1. amorphous Nb2O5, reaction Nb-O + NH3 → Nb-NH2 + H-O of one molecule with one Nb-O bond, at one 1.84 Å bond picked for a low transition state, with the attacked Nb bonded to 5 O, and the leaving O to 2 Nb at an angle of 132° to the bond, with the molecule beside it, before it reacts: r2SCAN+rVV10 (remark: a learned potential made the glass; other bonds change too) Bader charge on the attacked Nb atom 2.81 e, AIM charge on the departing oxygen atom -1.09 e, Bader charge of the molecule-derived N -1.26 e, Bader charge of the transferred hydrogen 0.47 e